Simulation summary

Ta-Rh-Au compound TaRhAu (Imm2) / r²SCAN / permittivity at 633 nm (ε1): 21 / permittivity at 633 nm (ε2): 13
Ru2AlAs (ruthenium aluminum arsenide) (P4/mmm) / r²SCAN / reflectance (450 nm): 58 % / reflectance (550 nm): 51 % / reflectance (633 nm): 49 % / reflectance (650 nm): 49 %
Ti6Sn2Si (titanium tin silicide) (P-62m) / r²SCAN / interband ε2 (0.5 eV): 41 / interband ε2 (0.75 eV): 55 / interband ε2 (1 eV): 34 / interband ε2 (1.25 eV): 36 / interband ε2 (1.5 eV): 29 / interband ε2 (2 eV): 13
LaMoO5 (lanthanum molybdenum oxide) (P21/c) / r²SCAN / elastic constant (C11): 81.6 GPa / elastic constant (C12): 58.1 GPa / elastic constant (C13): 34.7 GPa / elastic constant (C22): 101 GPa / elastic constant (C23): 19.6 GPa / elastic constant (C33): 86.4 GPa
CsMnSn3O8 (P1) / HSE / theoretical least direct gap: 2.68 eV / theoretical band gap with spin-orbit coupling: 2.60 eV
Eu(SO4)F (Pnma) / r²SCAN / formation energy: -2.47 eV per atom
NaNbAs2O7 (P1) / r²SCAN+SOC / valence spin splitting: 3 meV / conduction spin splitting: 7 meV
CsHoMnCl6 (cesium holmium manganese chloride) (P312) / r²SCAN+U+rVV10 shifted to the HSE06 gap / refractive index at long wavelengths: 1.65 / electronic permittivity: 2.71 / refractive index at 589 nm: 1.67 / birefringence at long wavelengths: 0.005 / birefringence at 589 nm: 0.006 / Abbe number: 42